First-principles data

## (111) SrF$_{2}$ surface, reaction Sr(C2H5)* + F* + Zn(C2H5)2(g) → Sr(C2H5)2* + ZnF(C2H5)(g) at a top Sr atom (originally bonded to 7 F), cell area 1.29 nm²
HSE06-D3(BJ)//r²SCAN+rVV10 results
remark: not checked against measurements
ligand uptake energy (negative = exothermic): 1.93 eV

## (001) SnF$_{4}$ surface, reaction Sn(NMe2)2* + F* + HNMe2(g) → Sn(NMe2)3* + HF(g) at a top Sn atom (originally bonded to 6 F), cell area 1.65 nm²
HSE06-D3(BJ)//r²SCAN+rVV10 results
remark: not checked against measurements; a state may be metastable
ligand uptake energy (negative = exothermic): 0.95 eV

## β-ZrF$_{4}$(100) surface, reaction Zr(acnac)* + F* + Hacnac(g) → Zr(acnac)2* + HF(g) (acnac = 4-iminopent-2-en-2-olate) at a top Zr atom (originally bonded to 6 F), cell area 1.54 nm²
ωB97M-V//r²SCAN+rVV10 results
remark: not checked against measurements; a state may be metastable; crowded by its periodic images
ligand uptake energy (negative = exothermic): 0.21 eV

## fluorinated m-HfO$_{2}$($\bar{1}$11), F areal density 18.3 × 10¹⁴ cm⁻², reaction HfCl3* + F* + HCl(g) → HfCl4* + HF(g) at a top Hf atom (originally bonded to 6 F; already out on the surface, 6.3 Å from its lattice site), reconstructed surface, 1.31 nm² cell
RPBE//r²SCAN+rVV10 results
remark: not checked against measurements; a state may be metastable; includes a rearrangement of the surface; the surface has many rebuilt forms, and lower ones may exist; the surface is metastable, as it has a lower form
ligand uptake energy (negative = exothermic): 1.39 eV

## (100) surface of β-ZrF$_{4}$ with one ZrF$_{4}$ unit added, reaction Zr(acnac)* + F* + Hacnac(g) → Zr(acnac)2* + HF(g) (acnac = 4-iminopent-2-en-2-olate) at the added Zr atom (originally bonded to 6 F), cell area 1.54 nm²
HSE06-D3(BJ)//r²SCAN+rVV10 results
remark: not checked against measurements
ligand uptake energy (negative = exothermic): -0.69 eV

## α-AlF$_{3}$(01$\bar{1}$2), 5c site, reaction Al(OH)* + F* + H2O(g) → Al(OH)2* + HF(g) at a top Al atom (originally bonded to 5 F), cell area 1.92 nm²
RPBE//r²SCAN+rVV10 results
remark: not checked against measurements
ligand uptake energy (negative = exothermic): 0.32 eV

## (110) CuBr surface, reaction Cu* + CO(g) → Cu(CO)* at a top Cu atom (originally bonded to 3 Br), cell area 1.78 nm²
HSE06-D3(BJ)//r²SCAN+rVV10 results
remark: not checked against measurements; the whole slab distorted, so it may not be the real surface
ligand uptake energy (negative = exothermic): -0.80 eV

## GaF3(01-12) at its fivefold site, reaction Ga* + F* + H2O(g) → Ga(OH)* + HF(g) at a top Ga atom (originally bonded to 5 F), 2.01 nm² cell
rev-vdW-DF2//r²SCAN+rVV10 results
remark: not checked against measurements
ligand uptake energy (negative = exothermic): -0.33 eV

## LaCl3(10-10), reaction La* + PF3(g) → La(PF3)* at a top La atom (originally bonded to 8 Cl), 1.96 nm² cell
rev-vdW-DF2//r²SCAN+rVV10 results
remark: not checked against measurements
ligand uptake energy (negative = exothermic): -0.40 eV

## amorphous HfOF$_{2}$, reaction Hf(C2H5)* + F* + Zn(C2H5)2(g) → Hf(C2H5)2* + ZnF(C2H5)(g) at a top Hf atom (originally bonded to 6 F), cell area 1.39 nm²
ωB97M-V//r²SCAN+rVV10 results
remark: not checked against measurements; a state may be metastable; one site of one small amorphous model
ligand uptake energy (negative = exothermic): 0.89 eV

## fluorine-terminated rutile SnO$_{2}$(110) at 9.3 F nm⁻², reaction Sn* + F* + HBr(g) → SnBr* + HF(g) at a top Sn atom (originally bonded to 5 O and 1 F), cell area 1.29 nm²
r²SCAN+rVV10 results
remark: not checked against measurements; sensitive to the slab's thickness
ligand uptake energy (negative = exothermic): -0.37 eV

## (111) BaF$_{2}$ surface, reaction Ba* + F* + SiH4(g) → BaH* + SiH3F(g) at a top Ba atom (originally bonded to 7 F), cell area 1.48 nm²
rev-vdW-DF2//r²SCAN+rVV10 results
remark: not checked against measurements
ligand uptake energy (negative = exothermic): 1.35 eV

## chlorinated monoclinic HfO2(-111), with 9.2 Cl per nm², reaction Hf(acnac)2* + Cl* + Hacnac(g) → Hf(acnac)3* + HCl(g) (acnac = 4-iminopent-2-en-2-olate) at a top Hf atom (originally bonded to 4 O and 3 Cl), 1.31 nm² cell
RPBE//r²SCAN+rVV10 results
remark: not checked against measurements; includes the strain of a crowded layer; may include a rearrangement of the surface
ligand uptake energy (negative = exothermic): 1.11 eV